Simulation summary

## ZrMnSi (Pnma), ↑↓↑↓ spin stacking of (010) planes
PBE results
electronic density of states near the Fermi level (within about 0.4 eV): 0.698 states/eV per atom
largest local spin magnetic moment μ_spin: 2.101 μ_B

## TiTaNbC3 (P-3m1), at 8 GPa
LDA results
electronic density of states near the Fermi level (within about 0.4 eV): 0.307 states/eV per atom

## CdS (P-6m2)
LDA (VWN) results
electronic density of states near the Fermi level (within about 0.4 eV): 0.241 states/eV per atom

## RuPdNi2Si8 (P4/mmm)
PBE results
electronic density of states near the Fermi level (within about 0.4 eV): 0.258 states/eV per atom

## TaNbV2N4 (Pm)
LDA results
electronic density of states near the Fermi level (within about 0.4 eV): 0.178 states/eV per atom

## Hf2Zr4CB5 (P3m1)
rSCAN results
electronic density of states near the Fermi level (within about 0.4 eV): 0.480 states/eV per atom

## W3MoGe3Si5 (Cm), +1.6% uniaxial strain along [001]
SCAN results
electronic density of states near the Fermi level (within about 0.4 eV): 0.137 states/eV per atom

## Sn2Mo2S7Se (Pm)
r2SCAN+rVV10 results
electronic density of states near the Fermi level (within about 0.4 eV): 0.323 states/eV per atom

## Pt10Zn3Sn3 (Amm2), +1.2% (100) biaxial strain
PBEsol results
electronic density of states near the Fermi level (within about 0.4 eV): 0.311 states/eV per atom
strain energy: 2.905 meV/atom
average in-plane stress (σxx + σyy)/2 (tensile > 0): 2.342 GPa

## MgCo2 (P63/mmc), spins ferromagnetic
PBE results
electronic density of states near the Fermi level (within about 0.4 eV): 1.122 states/eV per atom
spin polarisation near the Fermi level: -43.83 %
largest local spin magnetic moment μ_spin: 1.236 μ_B

## CoWP (Pnma), +1% strain along [010], no Poisson relaxation
PBEsol results
electronic density of states near the Fermi level (within about 0.4 eV): 0.616 states/eV per atom
strain energy: 1.408 meV/atom
uniaxial normal stress (compression negative): 3.981 GPa

## Cu2SiO4 (I41/amd), +0.8% (001) biaxial strain
PBE results
electronic density of states near the Fermi level (within about 0.4 eV): 0.196 states/eV per atom
spin polarisation near the Fermi level: -6.36 %
largest local spin magnetic moment μ_spin: 0.589 μ_B
strain energy: 1.235 meV/atom
average in-plane stress (σxx + σyy)/2 (tensile > 0): 1.841 GPa